SnGe7 (Amm2), neutral Sn vacancy, 32-atom cell, Sn-rich by PBE => formation enthalpy 1.9 eV